Simulation summary

When a neutral C<sub>i</sub> center in Ti<sub>4</sub>Ir<sub>3</sub> in P6<sub>3</sub>/m, no. 176 (supercell size: 28 atoms) is calculated with HSE06, the density of states within about 0.4 eV of the Fermi level is 0.527 states/eV per atom.
We ran HISS on a Pb<sub>Na</sub> center in Cs<sub>3</sub>Na<sub>3</sub>As<sub>2</sub> in R-3m, no. 166 (1 of 12 replaced) (remark: doubtful: the cell's symmetry or starting geometry may have kept it from a lower structure) and found that its net spin moment of the cell is 3 μB and its largest spin moment on one atom is 0.443 μB.